With RPBE, we obtain for an oxygen vacancy close to the Si(001)–SiO2 interface in structural model 3 (0.1 Å into the amorphous SiO2 from interface 1, total charge 0, reaction: Si-Si + NH3 → Si-NH2 + H-Si) (remark: one path at one site in one model; the bonds that change differ from those named; not checked against measurements) an energy of the initial state relative to the neutral site alone and NH3 in the gas of 0.97 eV, an energy of the transition state relative to the neutral site alone and NH3 in the gas of 2.87 eV and an energy of the final state relative to the neutral site alone and NH3 in the gas of 0.94 eV.
Calculations on a near-interface Si-O bond in monoclinic HfO2(001) on a-SiO2 (0.6 Å into the amorphous SiO2 from interface 1, total charge 0, reaction: Si-O + NH3 → Si-NH2 + H-O) with HSE06 (remark: one path at one site in one model; the bonds that change differ from those named; not checked against measurements) yield an energy of the initial state relative to the neutral site alone and NH3 in the gas of 0.00 eV, an energy of the transition state relative to the neutral site alone and NH3 in the gas of 1.69 eV and an energy of the final state relative to the neutral site alone and NH3 in the gas of 0.37 eV.
Calculations on a regular Ga-O bond near the interface of amorphous SiO2 on β-Ga2O3(-201) (0.0 Å into the β-Ga2O3 from interface 1, total charge 0, reaction: Ga-O + NH3 → Ga-NH2 + H-O) with r2SCAN+rVV10 (remark: one path at one site in one model; not checked against measurements) yield an energy of the initial state relative to the neutral site alone and NH3 in the gas of 0.01 eV, an energy of the transition state relative to the neutral site alone and NH3 in the gas of 0.73 eV and an energy of the final state relative to the neutral site alone and NH3 in the gas of 0.36 eV.